Compound  Space group  Case  Theory  Remark  Result
Co2Pt2Ni3 intermetallic  R-3m, #166  (11-20) surface plane, 3.9 Å film  r²SCAN  -  work function Φ 4.81 eV
Cs2BeO2 (cesium beryllium oxide)  C2/m, #12  neutral oxygen vacancy (next to 2 Be), 30-atom cell, from the pure elements  r²SCAN  -  E_form 6.08 eV
Chevrel phase Mo6CaS8  -  phosphorus replacing sulfur (next to 1 Ca and 3 Mo), 1 in 16  r²SCAN  -  cell parameter a 9.222 Å; cell length c 11.46 Å; mean dopant–neighbour distance over the 4 closest atoms 2.509 Å; atomic volume change ΔΩ/Ω0 0.259 %
MgAg3In3 intermetallic  -  (0001) surface slab, about 11 Å thick (on the ordered crystal's own axes), with Zn for the outermost In  GGA-PBEsol  -  DOS near EF (about ±0.2 eV) 0.436 states/eV per atom
LaNi2Al5 intermetallic  Immm, #71  -  GGA-PBEsol  -  DOS near EF (about ±0.2 eV) 0.341 states/eV per atom
Ca5Se4Te  I4/m  -  GGA-PBEsol  -  ΔEf -1.95 eV per atom
CrRu5Si4 (chromium ruthenium silicide)  P4/mmm, #123  -  GGA-PBEsol  not the ground state  net magnetic moment μ 0.19 μB/atom
BeCd3S2Te2  R3m  (11-20) surface, 4.2 Å film  r²SCAN  -  ionization potential 6.06 eV
Co2PtTe6 (cobalt platinum telluride)  P-31m, #162  (11-20) surface plane, 13.4 Å film  HSE06  -  work function Φ 5.36 eV
Hf2PdNi3Al2  P-4m2  neutral Ni-on-Hf antisite, 32-atom cell  r²SCAN  -  average outward displacement of the defect's nearest neighbors -0.073 Å; displacement d_max of the most displaced host atom 0.352 Å
hcp cobalt metal  -  gallium substitutional, 1 in 36  GGA-PBEsol  -  substitution energy -0.53 eV
hexagonal WSi2  P6222  As substituting for Si, 16.7% As  optB86b-vdW  -  calculated E_gap (HOMO-LUMO) 0.000 eV
YAuAgAl  F-43m  -  TPSS  -  DOS near EF (about ±0.4 eV) 0.380 states/eV per atom
Mo2CrPtN (molybdenum chromium platinum nitride)  P4/mmm, #123  neutral molybdenum-on-platinum antisite, 30-atom cell, from the pure elements  r2SCAN+rVV10  doubtful: it includes the strain energy of another functional's geometry  E_form 0.90 eV
Ca2SnS4 (calcium tin sulfide)  Pbam, #55  neutral tin vacancy, 28-atom cell, from the pure elements  LDA  doubtful: it includes the strain energy of another functional's geometry  E_form 6.33 eV
ZnHg2STe2(100) slab  I-4m2, #119  10.9 Å film  r²SCAN  -  ionization potential 5.22 eV
Hf3Mn2Ag  P4/mmm  (110) surface, 8.8 Å film  PBEsol+DMFT  -  maximum dynamically screened moment of a d shell in the paramagnetic state 1.289 μB; maximum instantaneous local moment of a d shell 2.299 μB; quasiparticle mass renormalization 1.735
Ca5Ga intermetallic  P4/mmm, #123  (110) surface plane, 10.6 Å film  vdW-DF3-opt2  -  work function Φ 3.03 eV
Mg2AgInSe4 (magnesium silver indium selenide)  I-42m, #121  gallium replacing indium, 1 in 5  r²SCAN  -  substitution energy 0.00 eV
Sn8Ge2S9Se  P1  neutral Sn vacancy (site 5 of 8), 40-atom cell, from the pure elements  GGA-PBEsol  -  E_form 0.80 eV
Co2AlGe (cobalt aluminum germanide)  Fm-3m, #225  silicon replacing aluminum, 1 in 8  BLYP  doubtful: it includes the strain energy of another functional's geometry  substitution energy 1.11 eV
Hf2Ta3NbC6 (hafnium tantalum niobium carbide)  P-1, #2  neutral tantalum-on-hafnium antisite, 24-atom cell  GGA-PBEsol  -  DOS near EF (about ±0.4 eV) 0.298 states/eV per atom
NiTeO4  P-1, #2  -  r²SCAN  -  calculated largest energy gap near the Fermi level 0.914 eV; calculated E_gap (HOMO-LUMO) 0.914 eV
MgCd2HgS4 (magnesium cadmium mercury sulfide)  I-42m, #121  silver replacing magnesium, 1 in 4  PBEsol+D3(BJ)  doubtful  total spin moment ms of the cell 0.060 μB; largest local magnetic moment (spin contribution) 0.012 μB